We ran PET-OMat-S (machine-learned potential) on BiCaCu in P4/nmm, tetragonal and found that its ΔH_f is -0.44 eV per atom.

When CaO₃Zn₂ in P3m1, trigonal is calculated with HSE06@PBE, the calculated band-gap energy is 2.94 eV.

We ran r²SCAN on Cu₂HgS₂Se₂Sn in P1, triclinic (P = 4 GPa) and found that its longest center-to-vertex distance in the Sn coordination polyhedron is 2.553 angstrom and its change in cell volume is -5.349 %.

When Nb₃Ni₄ in I4/mmm, tetragonal (biaxial ε_∥ = +0.75%, (110) plane) is calculated with r²SCAN, the mean atomic volume is 13.9 Å³ per atom.

When Pt₃W₂ in I4/mmm, tetragonal is calculated with PET-OMAD-S (machine-learned potential), the wavenumber of the lowest-lying optical phonon at the Brillouin zone centre (negative if imaginary) is 63.76 cm-1.

We ran r2SCAN+rVV10 on Ba₂MnNbO₆ in Fm3̄m, cubic (FM) and found that its electronic density of states near the Fermi level (within about 0.4 eV) is 0.166 states/eV per atom, its spin polarization P close to the Fermi level is 99.99 % and its maximum atom-resolved spin moment is 3.773 Bohr magnetons.

We ran LDA on ordered CsHgBrI₁.₅Cl₀.₅ in Pm, monoclinic (+1.6% strain applied along the [001] axis) (remark: doubtful: the cell may not be fully relaxed) and found that its hole conductivity effective mass (directional harmonic mean) is 1.720 m₀.

We ran LAK on Cu2CdSiTe4 in Ama2 (+2.25% shear strain between [100] and [010]) and found that its calculated smallest direct gap is 0.783 eV.